Simulation summary

With HSE06, we obtain for Cs<sub>2</sub>SH<sub>2</sub>Br<sub>4</sub> (I4/mmm) a theoretical bandgap of 1.38 eV.

Calculations on Ni<sub>2</sub>InSn<sub>2</sub> (P3m1) with HSE06 yield a theoretical bandgap of 0.00 eV.

Calculations on MoCo2Ti (I-4m2) (at 10 GPa) with LDA yield a theoretical bandgap of 0.00 eV.

Calculations on Cs<sub>2</sub>TlCl<sub>5</sub> (I4mm) (-0.75% uniaxial strain along [110]) with LAK yield a theoretical bandgap of 2.51 eV.

With revTPSS, we obtain for Li<sub>2</sub>TaBiO<sub>6</sub> (R3) (+4.5% shear strain between [0001] and [11-20]) a theoretical bandgap of 1.73 eV.

With HSE06, we obtain for Y<sub>2</sub>CN<sub>2</sub>O<sub>2</sub> (P6<sub>3</sub>/mmc) a theoretical bandgap of 5.21 eV.

Calculations on MgCuO2 (Cmme) with WC yield a theoretical bandgap of 0.00 eV.

Calculations on Mn<sub>2</sub>Ni<sub>3</sub>AlS<sub>8</sub> (R-3m) with HISS yield a theoretical bandgap of 0.00 eV.

With DD-RSH-CAM+SOC, we obtain for SbPbF<sub>7</sub> (P-1) (at 2 GPa) a theoretical bandgap of 7.61 eV.

With HSEsol, we obtain for C<sub>18</sub>H<sub>4</sub>F<sub>4</sub>N<sub>4</sub>S<sub>4</sub> (P-1) (at 2 GPa) a theoretical bandgap of 1.72 eV.

Calculations on NbWMoS<sub>6</sub> (Cm) with HSE06 yield a theoretical bandgap of 0.00 eV.

With HSE06+D3(BJ), we obtain for C<sub>10</sub>H<sub>16</sub>N<sub>4</sub>O<sub>4</sub> (P2<sub>1</sub>/c) (at 1 GPa) a theoretical bandgap of 4.80 eV.

Measurements on Ag2GeTe3 (phase not stated) find a band gap of 0.25 eV (electrical). With HSE06, we obtain for Ag<sub>2</sub>GeTe<sub>3</sub> (Cmc2<sub>1</sub>) a theoretical bandgap of 0.64 eV.

Calculations on ZrTaHf6 (Amm2) with r2SCAN+SOC yield a theoretical bandgap of 0.00 eV.

Calculations on Sr<sub>3</sub>Ni (P6<sub>3</sub>22) with HSE06 yield a theoretical bandgap of 0.00 eV.

Calculations on Ag2InNiF8 (P2/m) with LDA yield a theoretical bandgap of 0.00 eV.